Simulation summary

When Mn3InGaAs4 [Cmmm, #65] is calculated with r²SCAN+rVV10, the volume is 18.5 Å³ per atom.
When Fe2O3·2H2O [C2, #5] is calculated with r²SCAN+U+rVV10, the volume is 10.5 Å³ per atom.